First-principles data

According to PBE0-1/3, HfSSe (space group P3m1) has a calculated E_g of 2.16 eV.
At the GAM level, Al₂PAs (space group P2₁/m) shows a lowest zone-center optical phonon frequency (negative if imaginary) of 75.13 cm⁻¹.
At the r2SCAN meta-GGA level, NbW₃ (space group Pm-3n) shows an electronic DOS in a window of about ±0.4 eV centered on the Fermi energy of 0.669 states/eV per atom, a highest Gamma-point phonon wavenumber of the calculated cell of 252.9 cm⁻¹ and a mixing energy relative to W and Nb in the Pm-3n structure of 77.94 meV atom⁻¹.
According to MACE-MPA-0 (machine-learned potential), MoSiC₂ (space group P3m1) has a lowest zone-center optical phonon frequency (negative if imaginary) of -96.01 cm⁻¹.